MACE-MPA-0 (machine-learned potential) predicts that CdBAsO5 (P3121, #152) has a formation energy per atom of -1.70 eV per atom.

r2SCAN meta-GGA predicts that WTiMo2O8 (Cm, #8) has a formation energy per atom of -2.31 eV per atom.

HSE06 hybrid DFT gives Ge5S3Se6Te (P3m1, #156) (remark: doubtful: it includes the strain energy of another functional's geometry) a formation energy per atom of -0.08 eV per atom.

DFT (PBEsol) gives Ca3Mn2N4 (C2/m, #12) (spins ferromagnetic) a formation energy per atom of -0.89 eV per atom.

DFT (PBEsol) predicts that MgHfBi (P4/nmm, #129) has a formation energy per atom of -0.29 eV per atom.

PET-OMAD-S (machine-learned potential) gives CaPdSn4 (Cmcm, #63) a formation energy per atom of -0.48 eV per atom.

BEEF-vdW predicts that TaNb5C3Te6 (Cm, #8) has a formation energy per atom of -0.51 eV per atom.

r2SCAN+SOC gives Zr2MoGe6 (C222) a formation energy per atom of -0.37 eV per atom.

MACE-MPA-0 (machine-learned potential) predicts that Ba8LaYS10 (P4) has a formation energy per atom of -2.04 eV per atom.

SOGGA predicts that Ba4CuAgSc2O8 (I4/mmm) (remark: doubtful: it includes the strain energy of another functional's geometry) has a formation energy per atom of -1.94 eV per atom.

mBEEF predicts that Rb2Li2ZrS4 (P1, #1) (remark: doubtful: it includes the strain energy of another functional's geometry) has a formation energy per atom of -1.51 eV per atom.

DFT (PBEsol) predicts that Zn3S2Se (P-4m2, #115) has a formation energy per atom of -0.76 eV per atom.

HSE06 hybrid DFT gives GaAl7N2As6 (Pm, #6) (remark: doubtful: it includes the strain energy of another functional's geometry) a formation energy per atom of -0.53 eV per atom.

r2SCAN+rVV10 predicts that Ta6InBi (Pm-3, #200) (remark: doubtful: it includes the strain energy of another functional's geometry) has a formation energy per atom of 0.13 eV per atom.

MACE-MPA-0 (machine-learned potential) predicts that Ti3CoS6 (R-3) has a formation energy per atom of -1.20 eV per atom.

vdW-DF2 predicts that TaNi7 (C2/m, #12) (spins ferromagnetic) (remark: doubtful: it includes the strain energy of another functional's geometry) has a formation energy per atom of -0.09 eV per atom.